{"compound": "TaW2B6", "space_group": "R-3m", "method": "HSE06", "remark": "doubtful: it includes the strain energy of another functional's geometry", "mixing energy relative to TaB2 and WB2 in the P6/mmm structure [meV/atom]": -22.79}